| crystal | symmetry | case | method | remark | result |
|---|---|---|---|---|---|
| CdOHF | Pmn2₁ | - | HSE06+D3 | - | magnetization M 0.00 μB per atom |
| Li2ZrN2 | P-3m1 | vacancy: N | r2SCAN, with the LDA for the positron, unrelaxed | - | nitrogen vacancy positron lifetime 166 ps |
| VBaTeO₆ | P3̄1c | - | r2SCAN+U | - | volume per atom 14.9 Å³/atom |
| Cr₁₁Si₂₄Sb | F222 | - | r2SCANh | - | calculated bandgap energy 0.00 eV |
| CoCd₃₁O₁₆Te₁₆ | C2 | - | r2SCAN meta-GGA | the magnetic order is undecided | magnetization M 0.05 μB per atom |
| Ca16Mg7CuBi16 | P1 | - | r2SCAN+rVV10 | - | bulk modulus B 35 GPa |
| Hf2S3 | C2/m | - | r2SCAN+rVV10 | - | volume per atom 19.5 Å³/atom |
| ZnSiO₃ | Ibam | Naᵢ | the study of a defect (r2SCAN, against HSE06's band edges, with one trapped carrier's self-interaction removed) | - | defect formation energy at mid-gap under the most favorable growth conditions 0.43 eV; ΔEf of the interstitial (EF at mid-gap, μ of the pure element) -1.14 eV |
| B20 AlPt | - | face: (2 0 1) | r2SCAN meta-GGA | - | surface energy of the most stable (201) termination 1.79 J/m^2 |
| GaAl3N4 | Cm | - | TASK | - | TASK-calculated energy separation between the lowest direct gap and the fundamental gap 0.00 eV |
| MnRh6Zn5 | Cmmm | - | r2SCAN meta-GGA | - | volume per atom 13.3 Å³/atom |
| HfZrRh2 | Cmcm | - | r2SCAN, at 300 K with vibrations | - | phonon-corrected volume V at 300 K from the r2SCAN meta-GGA 17.95 Å³/atom |
| Al₂Cu₂Se₃S | C2 | - | HSE06 hybrid DFT | - | calculated bandgap energy 2.51 eV |
| Ga₈O₁₈B₄ | Cm | - | r2SCAN meta-GGA | - | density 4.34 g/cm3; E_hull (compound itself excluded from the hull) 35 meV/atom; atomization energy per atom 5.47 eV per atom |
| Bi₃SbS₆ | P2₁/m | - | r2SCAN meta-GGA | - | E_form -0.40 eV per atom |
| Ni₇BeC₃₂O₃₂ | R3 | - | r2SCAN+rVV10 | - | magnetization M 0.00 μB per atom |
| iron titanium oxide Fe₇Ti₃O₁₅ | Cc | - | r2SCAN meta-GGA | - | E_form -2.20 eV per atom |
| CsK(ClO4)2 | R-3m | - | r2SCAN meta-GGA | - | density 2.99 g/cm3; E_hull (compound itself excluded from the hull) 41 meV/atom; atomization energy per atom 2.93 eV per atom |
| calcium vanadium oxide Ca₂V₂O₇ | P1̄ | (001) face | band alignment (HSE06, as a correction to r2SCAN) | about 0.3 eV more on a face of like energy | valence-band discontinuity ΔEv seen by holes from GaN (HSE06 hybrid functional) 1.51 eV |
| silver zinc indium sulfide AgZn₂InS₄ | I4̄ | - | HSE06 hybrid DFT | - | volume per atom 22.2 Å³/atom |
| intermetallic Fe₇Ni₅ (010) | Cmmm | - | r2SCAN meta-GGA | - | surface energy per unit area 2.52 J/m^2 |
| HgAg₂GeSe₂S₂ (100) | C2 | - | r2SCAN meta-GGA | on (100), next to Ag and S | ΔE‡_diss from H₂(g) (r²SCAN) 1.425 eV; r2SCAN final-state (FS) energy of H₂ split into neighbouring adsorbates 1.30 eV; transition-state (TS) energy for H₂ splitting at the r2SCAN level 1.43 eV |
| Ca2DyRuO6 | C2/m | (111) surface | band alignment (HSE06, as a correction to r2SCAN+rVV10) | about 0.4 eV less on a face of like energy | lowest carrier injection barrier from InP calculated with the HSE06 hybrid functional 0.30 eV |
| Ga₃₅BSe₃₆ | P3m1 | - | HSE06+D3 | - | magnetization M 0.00 μB per atom |